DFT results

## HfPd2, slab cut parallel to the (110) plane, ~10 Å thick, outermost Pd replaced by Au
PBE results
average nearest-neighbour interatomic distance: 2.785 Å
vertical height h between the lowest and highest atoms: 7.398 Å
nearest-neighbor distance between a substituted site and the rest of the film: 2.828 Å

## B2 NiMn (space group #221), (110) surface plane, 10.3-Å-thick slab
PBE results
average nearest-neighbour interatomic distance: 2.483 Å
separation of the film's two opposite outermost atomic planes: 8.350 Å
min. internuclear distance: 2.416 Å

## NbWMo2S8 (space group Pm), sheet, 1 layer
PBE+D3(BJ) results
average nearest-neighbour interatomic distance: 2.408 Å
vertical height h between the lowest and highest atoms: 3.145 Å
lattice constant a: 3.209 Å
cell parameter along the b axis: 11.11 Å

## Na3SbS4 (space group I-43m), (001) surface, 10.7 Å film
r²SCAN results
average nearest-neighbour interatomic distance: 2.561 Å
separation of the film's two opposite outermost atomic planes: 9.944 Å
min. internuclear distance: 2.337 Å